First-principles data

Zn on Hf's site near the interface of amorphous HfO2 on amorphous InGa3Zn2O8 (0.1 Å into the amorphous InGa3Zn2O8 from interface 1, at a site bonded to 6 O) was studied in r²SCAN (remark: one site in one model; a metastable level in HSE06; the glass itself may hold the carrier; includes a wider rearrangement of the stack; not converged with the cell's size; the same calculation in HSE06 missed its lab check), where its defect level (0/-1) above E_V of a-InGa3Zn2O8 equals 0.64 eV.